1. Y2CoZn (Fm-3m), (110) surface, 12.0 Å film: DFT (r2SCAN) density of electronic states g(E) within roughly 0.2 eV on either side of the Fermi level 0.820 states/eV per atom
2. Ag4Cu3Pd3 (Cmmm): WC density of electronic states g(E) within roughly 0.4 eV on either side of the Fermi level 0.330 states/eV per atom
3. MgSr<sub>2</sub>BaSi<sub>2</sub>O<sub>8</sub> (No. 164), point defect S<sub>O</sub> (6-fold site), 1 in every 24 substituted: hybrid DFT (HSE06) cell length a 5.637 Å, c-axis length 7.045 Å, average distance from the dopant site to its nearest neighbor 2.080 Å, atomic volume change ΔΩ/Ω<sub>0</sub> 4.125 %
4. TiZr<sub>2</sub>Hf<sub>4</sub>N<sub>7</sub> (No. 160): DFT (PBEsol) formation enthalpy -1.89 eV atom⁻¹
5. (110) MgAgAs-type SnAuTm surface, thickness t = 4.7 Å: DFT (r2SCAN) work function 3.64 eV
6. Ga<sub>2</sub>Ni<sub>2</sub>Sr, (001) film, thickness ≈ 9 Å, indices referred to the ordered cell, Au substituted for the outermost Ni: DFT (PBEsol) density of electronic states g(E) within roughly 0.2 eV on either side of the Fermi level 0.605 states/eV per atom
7. AcCsS<sub>2</sub> (No. 160): hybrid DFT (HSE06) (remark: doubtful) hole conductivity effective mass (directional harmonic mean) 1.050 m_e
8. Sn<sub>2</sub>Zr<sub>6</sub>Ge (No. 189): DFT (r2SCAN) formation enthalpy -0.67 eV atom⁻¹
9. SnVO<sub>4</sub> (No. 65): vdW-DF2 magnetic moment per atom 0.17 μB/atom
10. WV<sub>3</sub> (No. 225), neutral point defect Va<sub>W</sub>, 32-atom host supercell: hybrid DFT (HSE06) density of electronic states g(E) within roughly 0.4 eV on either side of the Fermi level 1.045 states/eV per atom
11. ordered LaAl<sub>0.75</sub>Ga<sub>0.25</sub>O<sub>3</sub> (No. 2): hybrid DFT (HSE06) (remark: doubtful: the cell and its end members may not have kept one structure) energy of mixing ΔE<sub>mix</sub> (reference states: LaGaO<sub>3</sub> and LaAlO<sub>3</sub>, both in space group Pnma) 4.705 meV atom⁻¹
12. V<sub>2</sub>Ca<sub>3</sub>O<sub>8</sub> (No. 12): CAM-B3LYP calculated band gap 8.32 eV; vs experiment: V2Ca3O8 (R3c): optical gap = 3.5 eV (fundamental absorption boundary, optical absorption)
13. Ti<sub>2</sub>Ge (No. 129), neutral point defect Va<sub>Ti</sub> (8-fold site), 24-atom host supercell: DFT (r2SCAN) mean radial shift ⟨Δr⟩ of the defect's first neighbours (negative if inward) -0.090 Å, maximum displacement of a host atom from its unrelaxed position 0.247 Å
14. Ag<sub>2</sub>PdF<sub>5</sub> (No. 2), neutral point defect Va<sub>Pd</sub>, 32-atom host supercell: DFT (PBEsol) net magnetic moment of the simulation cell (spin only) 0.001 μB, maximum local spin moment 0.453 μB
15. ZnCuSrGe<sub>2</sub> (No. 129): DFT (LDA) (remark: doubtful) density of electronic states g(E) within roughly 0.2 eV on either side of the Fermi level 0.299 states/eV per atom
16. GeSi<sub>8</sub>C (No. 160), point defect P<sub>Si</sub> (site 1 of 8), 1 in every 32 substituted: PET-OMat-S (machine-learned potential) substitutional energy -0.40 eV
17. (001) CaAs<sub>2</sub> surface (No. 62), thickness t = 5.2 Å: DFT (r2SCAN) mean nearest-neighbor separation 2.646 Å, vertical distance between the film's topmost and bottommost nuclei 3.718 Å, minimum atomic pair distance r<sub>min</sub> 2.484 Å
18. HgGeSe (Pmn21), (100) surface, 11.6 Å film: DFT (PBEsol) electron affinity (EA) 4.41 eV
19. Al<sub>6</sub>Ni<sub>3</sub>CoRu<sub>2</sub> (No. 156), neutral point defect Al<sub>Ru</sub> (next to 8 Al, 3 Ni and 3 Ru), vs. pure elements, 48 atoms/cell: DFT (PBEsol) formation energy E<sub>f</sub> 0.90 eV
20. Y3Cu2Zn4, (001) film, about 8 Å thick (on the ordered crystal's own axes), with La for the outermost Y: DFT (r2SCAN) work function 3.13 eV
21. La<sub>8</sub>As<sub>3</sub>Se<sub>5</sub> (No. 166), point defect Te<sub>Se</sub> (site 1 of 3), 1 in every 10 substituted: DFT (PBEsol) density of electronic states g(E) within roughly 0.4 eV on either side of the Fermi level 0.480 states/eV per atom
22. Zr2RuZn3 (R-3m), neutral Zr-on-Ru antisite, 24-atom cell, from the pure elements: TM (remark: doubtful: it includes the strain energy of another functional's geometry) formation energy E<sub>f</sub> 1.04 eV
23. (11-20) ordered InP<sub>0.6</sub>As<sub>0.4</sub> surface (No. 166), thickness t = 5.8 Å: SevenNet-0 (machine-learned potential) surface formation energy 0.38 J m-2
24. LaAu6 (C2/c), neutral La-on-Au antisite (site 2 of 3), 28-atom cell, Au-rich: DFT (PBEsol) formation energy E<sub>f</sub> 2.45 eV
25. ordered Sc<sub>0.125</sub>Ga<sub>0.625</sub>Al<sub>0.25</sub>N (No. 8): r²SCANh calculated largest energy gap near the Fermi level 3.646 eV, calculated electronic gap between occupied and empty levels 3.646 eV
26. Ag<sub>3</sub>Ca<sub>2</sub>BaO<sub>6</sub> (No. 12): hybrid DFT (HSE06) calculated band gap 0.00 eV
27. Ge<sub>2</sub>AlTaO<sub>6</sub> (No. 146): mTASK calculated smallest direct gap 3.739 eV
28. 9R-BaSiO<sub>3</sub>: DD-PBE0 calculated band gap 6.09 eV
29. La2NiGa6 (Fm-3m): hybrid DFT (HSE06) calculated band gap 0.00 eV
30. ordered WS<sub>1.5</sub>Te<sub>0.5</sub> (No. 12), sheet, thickness 1 layer: r²SCAN+D3(BJ) (remark: doubtful) electron affinity (EA) 4.28 eV
31. CuNiZr<sub>4</sub> (No. 124): PET-OMat-S (machine-learned potential) elastic tensor component C<sub>11</sub> 142.1 GPa, elastic tensor component C<sub>12</sub> 109.2 GPa, elastic tensor component C<sub>13</sub> 82.86 GPa, elastic tensor component C<sub>33</sub> 152.7 GPa, elastic tensor component C<sub>44</sub> 31.05 GPa
32. ordered Cd<sub>0.125</sub>Zn<sub>0.875</sub>S<sub>0.875</sub>Se<sub>0.125</sub> (No. 6), neutral point defect H<sub>i</sub>, 32-atom host supercell: vdW-DF-cx calculated largest energy gap near the Fermi level 1.541 eV, calculated electronic gap between occupied and empty levels 0.000 eV